1. Hf2IrPd(001) slab (Cmcm, no. 63), 8.6 Å film: DFT (PBEsol) surface energy σ 1.97 J/m2
2. AuLuSi (P-6m2, no. 187), In_Si defect, 1 in 8: r2SCAN meta-GGA energy of substitution 0.40 eV
3. C2HfS2Sc3(11-20) slab (P3m1, no. 156), 6.8 Å film: HISS vacuum work function 2.94 eV
4. Hg3ZnSe2Te2 (R3m), (11-20) surface, 11.0 Å film: AM05 computed Eg (direct) 0.777 eV